monoclinic TaAs2 (100) deposited on trigonal La2O2S (0001) by r2SCAN+rVV10 => minimum atom–atom distance between film and substrate 1.92 Å, interface dipole (ID) 2.02 eV
Fm-3m HoTe(100) on P41212 SiO2(001) by r2SCAN+rVV10 => minimum atom–atom distance between film and substrate 2.00 Å
cubic RuAl (100) deposited on orthorhombic Sb2Se3 (100) by r2SCAN+rVV10 => minimum atom–atom distance between film and substrate 2.38 Å, interface dipole (ID) 0.14 eV
Fm-3m Au(100) on F-43m InSb(100) by r2SCAN+rVV10 => minimum atom–atom distance between film and substrate 2.70 Å, interface dipole (ID) 0.17 eV
C15 LuIr2 (100) deposited on orthorhombic As2O5 (100) by r2SCAN+rVV10 => minimum atom–atom distance between film and substrate 2.03 Å, interface dipole (ID) -2.68 eV
orthorhombic MgSiN2 (010) deposited on cubic C (110) by r2SCAN+rVV10 => minimum atom–atom distance between film and substrate 1.44 Å
MAX-phase Ti2AlN (10-10) deposited on cubic LuNiSb (110) by r2SCAN+rVV10 => minimum atom–atom distance between film and substrate 2.51 Å, interface dipole (ID) 0.23 eV
Cmcm ZrSi2(001) on Pnma Tl2BeF4(001) by r2SCAN+rVV10 => minimum atom–atom distance between film and substrate 2.12 Å, interface dipole (ID) 0.87 eV